DFT results

We ran r2SCAN on Au3CuIn [No. 59] and found that its electronic density of states at the Fermi level N(E_F) is 0.34 per eV per atom.
We ran r2SCAN on Fe2Ni [No. 62] and found that its electronic density of states at the Fermi level N(E_F) is 0.62 per eV per atom.
We ran r2SCAN on HfTiGa2 [P4/mmm] and found that its electronic density of states at the Fermi level N(E_F) is 0.55 per eV per atom.
When Ta3W2Pd [P4/mmm] is calculated with r2SCAN, the electronic density of states at the Fermi level N(E_F) is 0.85 per eV per atom.
We ran r2SCAN on Nb2Pd6Ru [No. 12] and found that its electronic density of states at the Fermi level N(E_F) is 0.74 per eV per atom.
We ran r2SCAN on Ru2Y3 [No. 176] and found that its electronic density of states at the Fermi level N(E_F) is 0.60 per eV per atom.
We ran r2SCAN+rVV10 on BSTa [No. 166] and found that its electronic density of states at the Fermi level N(E_F) is 0.15 per eV per atom.
We ran r2SCAN on In3Rh4Zn [No. 123] and found that its electronic density of states at the Fermi level N(E_F) is 0.21 per eV per atom.
When BiRuSc4 [No. 15] is calculated with r2SCAN, the electronic density of states at the Fermi level N(E_F) is 0.75 per eV per atom.
We ran r2SCAN on Al2Ce2Co15 [No. 166] and found that its electronic density of states at the Fermi level N(E_F) is 0.74 per eV per atom.
We ran r2SCAN on CoMnRh6 [No. 123] and found that its electronic density of states at the Fermi level N(E_F) is 1.07 per eV per atom.
We ran r2SCAN on Cu5Sn [No. 65] and found that its electronic density of states at the Fermi level N(E_F) is 0.27 per eV per atom.
When La2Cu2Ga3 [C2/m] is calculated with r2SCAN, the electronic density of states at the Fermi level N(E_F) is 0.57 per eV per atom.
When Al8LaNi4 [No. 139] is calculated with r2SCAN, the electronic density of states at the Fermi level N(E_F) is 0.37 per eV per atom.
When Rh2SbTi [No. 139] is calculated with r2SCAN, the electronic density of states at the Fermi level N(E_F) is 0.50 per eV per atom.
When Mo2N [No. 59] is calculated with r2SCAN, the electronic density of states at the Fermi level N(E_F) is 0.33 per eV per atom.